{"compound": "PdPt2Ni", "space_group": "Pmmm", "system": "-3.6% uniaxial strain along [010], other dimensions held", "method": "GGA-PBE", "magnetic moment per atom [Bohr magnetons per atom]": 0.38}
{"compound": "stannite CoCu2SiS4", "method": "HSEsol", "magnetic moment per atom [Bohr magnetons per atom]": 0.00}
{"compound": "Cr3TiSe6", "space_group": "R3", "method": "GGA-PBEsol", "magnetic moment per atom [Bohr magnetons per atom]": 0.20}
{"compound": "NbTa2VS8", "space_group": "Pmmm", "method": "r²SCAN", "magnetic moment per atom [Bohr magnetons per atom]": 0.17}
{"compound": "Mn4HgPb", "space_group": "P-6m2", "method": "LDA", "magnetic moment per atom [Bohr magnetons per atom]": 0.06}
{"compound": "FePb2Se2Te", "space_group": "P3m1", "method": "r²SCAN", "magnetic moment per atom [Bohr magnetons per atom]": 0.67}
{"compound": "MnAu", "space_group": "Pm-3m", "system": "on the lattice of AuZn", "method": "GGA-PBE", "magnetic moment per atom [Bohr magnetons per atom]": 2.08}
{"compound": "TiYAl2O6", "space_group": "P-3m1", "method": "GGA-PBEsol", "magnetic moment per atom [Bohr magnetons per atom]": 0.10}
{"compound": "OsMnTi2", "space_group": "Fm-3m", "system": "at 1.5 GPa", "method": "GGA-PBE", "magnetic moment per atom [Bohr magnetons per atom]": 0.12}
{"compound": "Cu3NiPt2", "space_group": "P-3m1", "system": "+2% biaxial strain in the (0001) plane", "method": "GGA-PBEsol", "magnetic moment per atom [Bohr magnetons per atom]": 0.16}
{"compound": "GaMn3N", "space_group": "Pm-3m", "system": "+1.8% shear strain between [110] and [001]", "method": "LDA", "magnetic moment per atom [Bohr magnetons per atom]": 0.58}
{"compound": "Fe2SrGeO6", "space_group": "P4/mmm", "system": "at 2 GPa", "method": "HSEsol", "magnetic moment per atom [Bohr magnetons per atom]": 0.80}